- reaction Ta((CH3)3CN)* → Ta* + (CH3)3CN* on Al-terminated Al3Ta(110) precovered with 17.2 Al per nm², surface cell area 1.4 nm²: r2SCAN+rVV10//rev-vdW-DF2 (remark: the same calculation in rev-vdW-DF2 missed its lab check on clean surfaces' barriers; the surface itself rearranges; an adsorbed state may be short-lived; the barrier may be far too high, as the path may not begin at the reactant's lowest pose; a lower path, on which other bonds change too, may exist; only an estimate, as no saddle converged) reverse activation barrier from the separately adsorbed products 2.14 eV
- bond-breaking step that turns adsorbed CH3CNCH into adsorbed CH2CNCH plus hydrogen adatom on Co/Si-terminated CoSi2(110): optB88-vdW//rev-vdW-DF2 (remark: the same calculation in rev-vdW-DF2 missed its lab check) forward barrier E_a,fwd, referenced to the adsorbed reactant 0.74 eV
- Ir_2 adsorbed on bare NiSi(010) in the Pnma setting with b as the shortest cell edge, lowest-energy isomer located, incl. any surface reaction: RPBE (remark: the same calculation in r2SCAN+rVV10 missed its lab check; may include a change of the surface itself; it reacts with the surface, and a lower structure may well be missing; the thin slab distorts; the surface is metastable, as it has a lower form) energy gain per atom on clustering of isolated adatoms (positive if clustering is favourable) 0.05 eV
- tetragonal BaTiO3 (space group P4mm), Er on Ti's site: hybrid DFT (HSE06) (remark: the perfect host is probably unstable at 0 K; this charge state isn't settled) shortest Er–O bond length, q = +1 2.14 angstrom, Er dopant offset from the lattice site at q = +1 0.07 angstrom, shortest Er–O bond length, q = -1 2.17 angstrom, Er dopant offset from the lattice site at q = -1 0.09 angstrom
- F-terminated Si0.5Ge0.5(100)-(2×1) surface with one F per dimer atom, etch step (*Ge)2(*SiF)GeF + HF(g) → (*Ge)2GeF2 + *SiHF (HF breaking the Ge-Si dimer bond), 1.22 nm² surface cell: r2SCAN+rVV10 (remark: one random arrangement of the alloy) ZPE correction to E_ads before reaction 0.07 eV
- fourth transition state in the aqueous cleavage of the Si-N bond of SiF3-NHSi(NH2)3 (a cluster model of silicon nitride) by water, 3 further explicit waters, in pure water, associative path; at this point: Si-N breaks and H transfer: ωB97M-V/SMD//B3LYP-D4 WBI of the Si–N bond to the leaving group 0.37, partial charge on the central Si from IAO population analysis 1.98 e, net atomic charge of the leaving N from IAO population analysis -0.97 e
- a shorted capacitor of wurtzite Al0.67Sc0.33N (0001) between Ti-ended TiN(111) electrodes, 8 cation planes thick, ordered alloy with zigzag chains of the rarer cation, rock-salt TiN strained to fit the film, single domain, with Al in place of the metal of the electrode's first plane at its top interface, polarized away from the top interface, at the interface that the polarization points toward: r2SCAN+rVV10 (remark: not checked against measurements; the electrode is strained by up to 5.6%; an interface reacted) areal density of contacts between scandium in the film and titanium in the electrode 25.3 per nm², minimum distance between Sc in the film and Ti in the electrode 2.78 angstrom, average length of interfacial contacts between Sc atoms of the film and Ti atoms of the electrode 3.67 angstrom, areal density of contacts between aluminum in the film and titanium in the electrode 21.7 per nm², minimum distance between Al in the film and Ti in the electrode 2.96 angstrom, average length of interfacial contacts between Al atoms of the film and Ti atoms of the electrode 3.00 angstrom
- AlSb, Fe_Al center, q = -1, 4 unpaired spins: DFT (r2SCAN) minimum principal value of the onsite force-constant tensor Φ_ii of the iron atom 6.9 eV/Å², intermediate principal on-site spring constant k_mid of iron 7.1 eV/Å², on-site spring constant k_max of iron in the direction of greatest stiffness 7.1 eV/Å²
- wurtzite GaN (space group P63mc), B on Ga's site next to Mn on Ga's site, charge -1, spin 5/2, about C1 symmetry, nucleus: B with 4 N at 1.58 to 1.70 Å, part of the defect, 3.13 Å from the atom with the most spin: hybrid DFT (HSE06) (remark: in a test radical the isotropic part was over 25% off the all-electron value) a_iso(¹¹B) 1.87 MHz, b(¹¹B) (A∥ = a + 2b) 0.81 MHz
- germanium-doped GaSb (F-43m) with a dopant concentration of 2.7×10²⁰ atoms/cm³ (1.56% of the antimony replaced), periodic doping, neutral charge state, lattice vectors held at pristine r2SCAN+rVV10 values, SOC off: LAK on r2SCAN geometries (remark: the same calculation in HSE06 missed its lab check) calculated energy gap change of the dopant-free host with an equal number of holes in a homogeneous neutralizing background -0.003 eV, optical bandgap increase of the undoped host with as many holes in a homogeneous neutralizing background 0.317 eV, optical effective mass of the undoped host with the same number of holes in a jellium background 0.311 m0, unscreened ħω_p (undoped host, same hole concentration in jellium) 1.10 eV
- Mo at the Σ3(111)[1-10] symmetric tilt CTB of fcc Ir, substituted for Ir, areal solute concentration 1.3 atoms/nm²: DFT (r2SCAN) min. Mo-Ir interatomic distance, d_min 2.70 angstrom, molybdenum solute charge by Bader partitioning 1.23 e, solute-induced expansion normal to the boundary (relative to the clean boundary) 0.00 angstrom
- vitreous As2Se3, one NH3 molecule, at the limiting aperture of a single model cell, centered 1.48 Å from the closest atom of the undeformed glass, with a nearest contact of 2.31 Å from diffusant H to network Se: r2SCAN+rVV10 (remark: a learned potential made the glass; one of the path's saddles is unconfirmed, so the barrier may be too low; a lower path may be missing) length of the jump through the saddle point 1.9 angstrom, max. net displacement of a matrix atom in the diffusion jump 0.8 angstrom, single-jump E_a from the less stable side (coarser settings) 0.29 eV, ΔE‡ for that one hop from the deeper to the shallower site (coarser settings) 0.48 eV
- adsorbate-free Al (111) facet, surface Al atom (bonded to H and 9 Al; level with the adsorbate-free surface's top heavy atom) beside the adsorbed product of the step OMe* → H2C=O* + H* (earlier: OMe is adsorbed alone), 0.91 nm⁻² coverage: RPBE ΔSCF on r2SCAN+rVV10 geometries (remark: its lab check passed, but had no case like this; the product may have lower forms) Al 2p3/2 core-level binding energy (CLBE, Fermi-level reference, aligned to one measured peak) 72.78 eV, XPS chemical shift of Al 2p3/2 from the substrate component 0.13 eV
- initially clean buckled-dimer Si(100)-p(2×2) with 13.5 F atoms added per nm², one impact of a neutral 5 eV F atom, normal incidence at 0 K, aimed 0.1 Å off the highest Si, the path missing an F 0.8 Å above the top by 1.30 Å and a second F 0.6 Å above the top by 1.50 Å: DFT (r2SCAN) (remark: not checked against measurements; one trajectory, not a mean) permanent energy change from the F impact (relaxed slab with the F and any ejected species at rest, vs. untouched slab and free projectile) -3.61 eV
- α-cristobalite SiO2(101) surface with 4.9 single silanol groups per nm², band of the bend of OH bonded to Si (mixed with the Si-O stretch of OH bonded to Si; motion of the slab's own bonds; the higher in wavenumber of 2 such; one mode per cell) at the reacting site before the step O-SiMe3* + [AlMe2(OiPr)]2 → O-Al2Me3(OiPr)2* + SiMe4 (earlier: SiMe3(NMe2) binds at O-H and loses NMe2 as HNMe2), cell area 1.6 nm²: DFT-PBEsol (remark: such values missed their lab check in r2SCAN+rVV10) harmonic frequency 966 cm⁻¹
- bixbyite In2O3 (space group Ia-3), B_In center, C2 In site, +3 charge, spin-polarized with 1 unpaired electron(s), off-site B, phonon–carrier scattering neglected, defect density 1e20 cm⁻³: r2SCAN + T-matrix and Boltzmann transport (remark: this method missed its lab check on dopants that give free carriers; the defect's scattering is probably a little low; leaves out scattering by the defect's spin or reorientation) average inverse phonon lifetime due to defects at 0.5 THz 0.16 ns⁻¹, average inverse phonon lifetime due to defects at 1 THz 2.7 ns⁻¹, average inverse phonon lifetime due to defects at 1.5 THz 16 ns⁻¹, average inverse phonon lifetime due to defects at 2 THz 55 ns⁻¹, average inverse phonon lifetime due to defects at 3 THz 140 ns⁻¹, average inverse phonon lifetime due to defects at 4 THz 130 ns⁻¹